Simulation summary

At the r2SCAN level, the (110) surface of W-Cr compound W2Cr5 (C2/m, #12) (4.0-Å-thick slab) (remark: doubtful) shows an electron work function of 4.45 eV.

According to LDA, a C substitutional on N (site 1 of 3) in Al2NP (P3m1, #156) (substituted fraction x = 1/9) (remark: doubtful) has a M_tot per cell of 0.399 Bohr magnetons and a maximum atom-resolved spin moment of 0.046 Bohr magnetons.

At the PBE level, N substituting for O (site 2 of 3) in MgZn2O3 (Cmc21) (8.33% N) shows a unit cell dimension a of 3.294 Å, a b-axis lattice constant of 17.16 Å, a lattice parameter c of 5.227 Å, a mean dopant–neighbour distance over the 4 closest atoms of 1.996 Å and a lattice volume change on a per-atom basis of 0.279 %.

According to PBE, the (001) surface of cobalt phosphide CoP2 (P21/c, #14) (10.2-Å-thick slab) has an electron work function of 5.10 eV.